Compound & Space group & Case & expt. & Method & Remark & Result \\
\hline
TaInLaKO$_6$ & #99 & - & - & DFT-PBE & doubtful & direction-averaged hole mass m$_h$ (harmonic mean) 1.721 m0 \\
Sn$_3$Ge & #12 & uniaxially strained by +1.5% along [100] & - & DFT-PBEsol & - & cell volume per atom 24.9 Å3/atom \\
LiC & #71 & biaxially strained by +1% in the (010) plane & - & HSE06@PBE & - & theoretical band gap 4.60 eV \\
CoPd2Ni & P3m1 & - & - & EAM (force field) & - & cell volume per atom 13.2 Å3/atom \\
PbScPBr$_2$ & #187 & P = 4.5 GPa & - & rVV10 & - & lowest zone-center optical phonon frequency (negative if imaginary) -154.8 cm^-1 \\
InB$_5$As$_2$Sb$_4$ & #156 & - & - & WC & doubtful: it includes the strain energy of another functional's geometry & formation enthalpy 0.31 eV/atom \\
TiZr$_3$O$_6$Te$_2$ & #6 & +1.6% biaxial (010) strain at constant perpendicular cell length & - & DFT-r2SCAN & - & average nearest-neighbor distance 2.136 Å; distance from tellurium to the closest atom in its first coordination shell 2.719 Å; maximum first-shell bond length around tellurium 2.916 Å \\
AlGaAs$_2$ & #115 & lattice fixed to that of GaAlP$_2$ & - & DFT (LDA) & - & theoretical E$_g$ (direct) 1.189 eV \\
Ni$_2$BaAs$_2$ & #12 & biaxially strained by -1.6% in the (001) plane & - & DFT-PBEsol & - & DOS within ~0.2 eV of E$_F$ 0.691 states/eV per atom; E(ε) − E(0) 4.499 meV/atom; mean in-plane stress σ$_∥$ (positive = tensile) -2.312 GPa \\
La3ReO8 & Cmcm & +1.12% shear strain between [010] and [100] & - & HSE06@PBE & - & theoretical band gap 3.42 eV \\
Mo$_2$NbHf$_2$C$_5$ & #139 & - & - & DFT-PBE & - & DOS within ~0.2 eV of E$_F$ 0.396 states/eV per atom \\
HgMg$_5$Te$_6$ & #156 & - & - & DFT-PBE & - & formation enthalpy -0.75 eV/atom \\
rhombohedral potassium hexafluoroarsenate(V) & - & uniaxially strained by -1.5% along [11$\bar{2}$0] & - & DFT-PBE & - & E(ε) − E(0) 0.283 meV/atom; uniaxial stress σ (positive in tension) -0.198 GPa \\
AlIn$_2$Lu & #123 & - & - & revTPSS & doubtful: the k-mesh, or the interpolation on it, may be too coarse & DOS within ~0.2 eV of E$_F$ 0.461 states/eV per atom; average band velocity magnitude at E$_F$ 6.422 10⁵ m/s \\
GaPbLi$_3$Te$_4$ & #215 & - & - & DFT-PBEsol & - & compression modulus 33 GPa \\
AlGaP$_2$ & #156 & uniaxially strained by +2% along [1$\bar{1}$00] & - & DFT-PBEsol & - & cell volume per atom 20.6 Å3/atom \\
In$_{2}$GaAlSb$_{4}$ & P3m1 & - & - & PBE+D3(BJ) & - & DOS within ~0.2 eV of E$_F$ 0.024 states/eV per atom \\
NbTa$_2$Li$_3$O$_9$ & #164 & - & - & HSE06@PBE & - & theoretical band gap 3.79 eV \\
rhombohedral tungsten disulphide & - & - & optical gap = 2.07 eV (3R) & DFT (LDA) & - & theoretical band gap 0.85 eV \\
NbAgLi$_2$O$_4$ & #187 & P = 4 GPa & - & DFT-PBEsol & - & lattice parameter a 3.478 Å; unit-cell parameter c 9.145 Å; ρ$_{calc}$ 4.830 g/cc; average nearest-neighbor distance 1.980 Å; distance from oxygen to the closest atom in its first coordination shell 1.889 Å; maximum first-shell bond length around oxygen 2.073 Å \\
Li$_2$HCl & #166 & uniaxial [1$\bar{1}$00] strain of +3%, laterally clamped & - & PBE0@PBE & - & theoretical band gap 5.57 eV \\
Pb$_2$ZrTiO$_6$ (lead zirconate titanate 50/50) & #99 & - & - & WC & - & theoretical E$_g$ (direct) 2.088 eV \\
Ge2ZrTiO6 & P4mm & - & - & DFT-PBE & - & formation enthalpy -2.24 eV/atom \\
Sb$_4$Se$_3$Te$_3$ & - & nanosheet, +3% in-plane biaxial strain & - & DFT-r2SCAN & - & E(ε) − E(0) 10.63 meV/atom; mean in-plane 2D stress (positive = tensile) 1.727 N/m \\